First-principles data

r²SCAN+rVV10 run on otherwise hydrogen-terminated Si(001)-2×1 surface, reaction Ga(CH3)2* + H* → GaCH3* + CH4(g) (elimination from an adsorbed fragment; the group's CH3 leaves with the other site's H) at neighbouring atoms of two dimers in one row (Ge-Ga(CH3)2 and Ge-H), 2.36 nm² surface cell (remark: its k-points omit Γ, so the gap may be too wide) finished: vacuum-referenced LUMO level of the slab after the step and desorption of any gaseous product = -3.27 eV
HSE06-D3(BJ)//r²SCAN+rVV10 run on OH-terminated α-quartz SiO₂(0001) (geminal silanols, 9.7 OH/nm²), etch step (*O)SiCl3 + HCl(g) → *OH + SiCl4(g) (HCl breaking the last Si-O back bond; once the site has reacted with 1 HCl), 1.44 nm² supercell finished: E_LUMO − E_vac of the slab (after the step, any gaseous product desorbed) = -1.64 eV